Computed values

Within DFT-PBEsol, Al3NPAs [P3m1] (remark: without LO-TO splitting) is found to have a highest zone-center phonon of 662 cm-1. Within PET-MAD-S 1.6 (machine-learned potential), rhombohedral Mg5Se2Te3 [R3m, No. 160] is found to have a bulk modulus of 39 GPa.